Calculations on FeWP2 [P63/mmc, #194] with r²SCAN yield a density of 9.32 g/cm³, an energy relative to competing phases of 25 meV per atom, an energy of cohesion of 5.26 eV atom⁻¹ and a Fermi-level density of states of 0.33 per eV per atom.
With r²SCAN+rVV10, we obtain for the (110) surface plane of Pt4RaCs [F-43m, #216] a surface energy σ of 1.0 J/m^2.
Calculations on SrCs3H5 [P4/mmm, #123] with r²SCAN yield an E_f of -0.4 eV atom⁻¹.
Calculations on Mo2ZrCdS6 [P63/m, #176] with r²SCAN yield an E_f of -1.1 eV atom⁻¹.
Calculations on GaSb doped to 10^19.26 cm⁻³ with zinc, grown at 400 °C in 10^−4 bar of hydrogen with the anion chemical potential a fraction 0.5 of the way from the anion-poor to the anion-rich limit, and subsequently annealed at 350 °C with VASP (PBEsol) (remark: an upper limit) yield a log10 of the compensating charge density in cm⁻³ of 12.
Calculations on CH3|Si2|H with 11.5×10¹² holes per cm² with VASP (PBE, rigid bands) yield a band gap change due to the Stark effect of -1 meV, a VG of -0.240 V and a capacitance-equivalent thickness t_CET of 1.68 nm.
With r²SCAN, we obtain for Cs3C8 [R-3m] a magnetization M of 0.0 Bohr magnetons per atom.
With r²SCAN+rVV10, we obtain for InKClF3 [Cmcm, #63] a calculated band-gap energy of 4.8 eV.